Calculated properties

wurtzite gallium nitride in P63mc, No. 186, vacancy–tin defect pair (V_Ga–Sn_Ga), charge 0, spin 1, about Cs symmetry, nucleus: Ga with 4 N at 1.93 to 1.95 Å, 1.93 Å from the atom with the most spin, mean of 2 alike by r2SCAN on HSE06 geometries => quadrupole coupling eQVzz/h of ⁶⁹Ga 10.8 MHz, net spin on the atom (in its Voronoi cell) -0.006 electrons